TiTaNbAl5 (space group P4/mmm) was studied in DFT (PBEsol), where its volume equals 15.9 Å³/atom.